DFT results

Formula & Space group & Method & Shear elastic modulus [GPa] & E [GPa] \\
\hline
Ni$_{4}$Cd & I4/m, tetragonal & r2SCAN & 60 & 161 \\